First-principles data

At the B2GP-PLYP-D3(BJ)//ωB97X-D3(BJ) level, the gas-phase DEA reaction WHF2 + e⁻ → WF2 + H⁻ (remark: not checked against measurements; a ground state's spin is unsure) shows a thermochemical threshold E_th(0 K) of 1.93 eV. According to RPBE//rev-vdW-DF2, SiH2I2* dissociation to SiHI2* + H* on Si-terminated PtSi(011) (cell axes ordered b < a < c) (remark: the barrier may be too low, as DFT didn't follow the whole path) has an E_a,app (from the gas-phase reactant) of 0.76 eV. At the r²SCAN+rVV10 level, an N atom (bonded to 2 C and Mg; one of 4 alike) of gaseous bis(N,N'-diisopropylacetamidinato)magnesium (Mg(iPr-amd)2) (isolated molecule) shows a distance from N to its nearest bonded C neighbour of 1.33 Å, a distance from N to its farthest bonded C neighbor of 1.45 Å and a N-Mg bond distance of 2.05 Å. According to r²SCAN+rVV10, 4-layer WSe2 with AbA BcB CbC AcA stacking (sites lettered from the bottom, anions in capitals) (remark: not checked against measurements) has an energy of the valence band top at the Gamma point measured from the vacuum level above of -5.046 eV, a wavefunction weight on layer 1 from the bottom at the valence band edge E_v of 9 %, a wavefunction weight on layer 2 from the bottom at the valence band edge E_v of 41 %, a wavefunction weight on layer 3 from the bottom at the valence band edge E_v of 41 %, a wavefunction weight on layer 4 from the bottom at the valence band edge E_v of 9 % and a conduction band minimum at 0.53 of the way along Γ–K relative to the top vacuum level of -3.768 eV. According to r²SCAN-D4//ωB97X-D3(BJ), the gas-phase ion-pair formation e⁻ + MoCl5(OMe2) → MoCl5⁻ + Me2O⁺ + e⁻ (remark: not checked against measurements) has a thermochemical threshold E_th(0 K) of 6.22 eV. At the r²SCAN+rVV10 level, Mo_6 on TiN(111):NH, with NH in all sites of the next N layer (remark: an idealized termination; this method missed its lab check; reactions weren't searched for, so a lower one may exist) shows an energy of the surface-bond-breaking configuration relative to the lowest-energy intact configuration of -3.47 eV. At the LAK on r²SCAN geometries level, an O atom (bonded to 2 Ga and 1 Zn; 3.18 Å from the defect) at an O vacancy holding one H (charge +1; as H on metal; the missing O was bonded to 1 In and 2 Ga; nearest metals Ga at 1.9 Å, In at 2.5 Å, Ga at 2.9 Å, Ga at 2.9 Å and Ga at 3.3 Å) in amorphous In-Ga-Zn oxide (In:Ga:Zn = 1:4:1) (remark: such values missed their lab check; a learned potential made the glass) shows a NQCC C_Q for ¹⁷O of 5.64 MHz. At the r²SCAN + T-matrix and Boltzmann transport level, the point defect Te_{C} in carbon (C) [Fd-3m] (charge +2, no free-carrier scattering) (remark: this method missed its lab check on dopants that give free carriers) shows a defect density required to reduce the lattice thermal conductivity by 10% at 300 K of 1.1e+18 per cm³ and a defect density required to reduce the lattice thermal conductivity by 50% at 300 K of 1.7e+19 per cm³. According to ωB97M(2)//PBE0-D3(BJ), the gas-phase reaction HfF4 + NH3 → HfF3(NH2) + HF (remark: not checked against measurements) has an enthalpy of reaction at 298 K of 104.1 kJ/mol. According to r2SCAN, V_O–F complex near the a-Al2O3/a-In3GaZn2O8 interface (2.6 Å into the amorphous In3GaZn2O8 from interface 1) (remark: one site in one model; shallow levels aren't counted) has a charge state stable throughout the band gap of amorphous In3GaZn2O8 of 1 e. According to HSE06 (partly with r²SCAN force constants) + T-matrix and Boltzmann transport, the point defect Be_{Hf} in monoclinic hafnium dioxide [P21/c] (charge -2, Be relaxed off the site, like an interstitial beside a vacancy, no free-carrier scattering, 1e20 defects/cm³, averaged over directions) (remark: the same calculation in r2SCAN missed its lab check on dopants that give free carriers; the defect's scattering is probably a little low; the host's anharmonic force constants fit less well than usual) has a LTC at 300 K with a 20 nm boundary MFP of 4.50 W/m·K, a LTC at 300 K with a 100 nm boundary MFP of 6.48 W/m·K and a LTC at 300 K with a 1000 nm boundary MFP of 8.76 W/m·K. At the r2SCAN level, V_O–N complex near the a-Al2O3/a-InGaZn4O7 interface (0.2 Å into the amorphous InGaZn4O7 from interface 2) (remark: one site in one model; one charge is only metastable; the glass itself may hold the carrier; the same calculation in HSE06 missed its lab check) shows an E_t − E_v (+2/+1), a-InGaZn4O7 of 1.61 eV and an E_t − E_v (+1/0), a-InGaZn4O7 of -0.10 eV.